With DFT (r2SCAN), we obtain for bcc-Mo(100) + 1 Ru adatom/cell (slab cell with in-plane area A = 159 Å^2) (remark: the bare face reconstructs in this cell) an average interfacial Mo-Ru bond length (added atoms to substrate) of 2.58 Å.

Calculations on bcc Mo(100) under a thin melt-quenched Ru layer (layer atom density 30 per nm², sample mean (N = 2), simulation cell area 159 Å²) with DFT (r2SCAN) (remark: a learned potential made the layer; the bare face reconstructs in this cell) yield an average interfacial Mo-Ru bond length (added atoms to substrate) of 2.77 Å.